At the PET-OMat-S (machine-learned potential) level, Zr2GaC (space group R3m) shows a frequency of the lowest Γ-point optical mode (negative values denote imaginary frequencies) of 89.64 cm⁻¹.
According to HSE12s, CoNiB2 (space group Amm2) has a frequency of the lowest Γ-point optical mode (negative values denote imaginary frequencies) of 250.9 cm⁻¹.
According to r²SCAN, tetragonal CaFeCoP2 (space group I-4m2) (lattice fixed to that of BaFeCoP2) has a frequency of the lowest Γ-point optical mode (negative values denote imaginary frequencies) of 52.54 cm⁻¹.
At the r²SCAN level, triclinic Ti4Ta4CrMo (space group P-1) (ε_biax = -1.2% in the (001) plane) shows a frequency of the lowest Γ-point optical mode (negative values denote imaginary frequencies) of 87.04 cm⁻¹.